formula & space group & case & theory & remark & ΔEf [eV] \\
\hline
Ba1 Fe1 La2 S5 & I4/mcm & point defect V_{Fe}^{×}, 36-atom cell, from the pure elements & HSE06 & doubtful: it includes the strain energy of another functional's geometry & 2.1 \\
La1 Zn4 & Cmcm & point defect V_{La}^{×}, 30-atom cell, Zn-rich & optB88-vdW & doubtful: it includes the strain energy of another functional's geometry & 2.6 \\
Ge2 Sb1 Se3 Y6 & P-1 & point defect Sb_{Se}^{×} (site 1 of 2), 36-atom cell, from the pure elements & PBEsol & - & 1.8 \\
N3 Nb2 Zr1 & R32 & point defect Zr_{Nb}^{×} (site 2 of 2), 48-atom cell, from the pure elements & r2SCAN & - & -1.1 \\
Al4 Ni3 Pt1 & I4/mmm & point defect Ni_{Pt}^{×}, 32-atom cell, from the pure elements & LDA & doubtful: it includes the strain energy of another functional's geometry & 0.8 \\
Cd4 Se3 Te1 & Pm & point defect H_{i}^{×}, 32-atom cell, from the pure elements & MACE-MPA-0 (machine-learned potential) & - & 1.1 \\
Ir1 Nb4 Ru5 & P-1 & point defect V_{Nb}^{×} (12-fold site), 30-atom cell, from the pure elements & BEEF-vdW & doubtful: it includes the strain energy of another functional's geometry & 2.7 \\
Nb8 Ta3 & C2/m & point defect Ta_{Nb}^{×} (next to 3 Nb and 5 Ta), 33-atom cell, Ta-rich & r2SCAN & - & 0.0 \\